Computed values

Calculations on tetragonal Ba2Sc2GeO3 (space group P4/nmm, #129) with r²SCAN yield a net magnetic moment of 0.00 μB per atom.
With r²SCAN+rVV10, we obtain for orthorhombic K3SbS4 (potassium thioantimonate) (space group Cmc21, #36) a net magnetic moment of 0.00 μB per atom.
Calculations on Zr4Zn12H (space group C2/m) with r²SCAN yield a net magnetic moment of 0.00 μB per atom.
Calculations on MgFe2Ir4Be (space group I41/amd) with r²SCAN yield a net magnetic moment of 1.04 μB per atom.